Formula	System	Method	Remark	Result
Si(001)/SiO2 interface, model 3	Si dangling bond (backed by three Si, a centre of the Pb family) with added S near the interface, in the silicon, 0.9 Å away from interface 1	DFT-r2SCAN	one site in one model; the site was built around H, so may be tight; a lower structure may be missing; the passivant also bonds to other atoms; its rebonding leaves an atom further out short of a bond; not checked against measurements	passivation reaction energy (negative if exothermic) exchanging atoms with orthorhombic S8 (Fermi level at mid-gap of Si) -1.30 eV; passivation energy E_pass (H2S in, H2 out, negative = exothermic) at midgap Fermi level of Si -1.02 eV
an O vacancy with added S near the interface of amorphous Al2O3 on amorphous In3GaZn2O8	0.4 Å into the amorphous Al2O3 from interface 1	DFT-r2SCAN	one site in one model; a lower structure may be missing; the passivant doesn't stay bonded at the defect; its depth differs with its charge; not checked against measurements	passivation energy referenced to crystalline orthorhombic S8, negative when exothermic, with E_F at mid-gap of amorphous In3GaZn2O8 1.60 eV; passivation energy by reaction with H2S and release of H2, negative if exothermic, Fermi level at midgap of amorphous In3GaZn2O8 1.88 eV